Calculated properties

HSE06 on r2SCAN geometries run on low-density amorphous InGaZnO4 (4.75 g/cm³), H atom (neighbours Ga at 1.57 Å (which has 3 O); nearest O at 2.73 and 2.86 Å) at an O vacancy holding one H (charge +1; as H on metal; the missing O was bonded to 2 In and 1 Ga; nearest metals Ga at 1.7 Å, In at 2.1 Å, Zn at 3.3 Å, In at 3.4 Å and In at 3.6 Å) (remark: such values missed their lab check, which had only other elements; a learned potential made the glass; includes a lasting rearrangement of the glass) finished: ²H C_Q = 0.071 MHz, asymmetry parameter of the nuclear quadrupole interaction = 0.06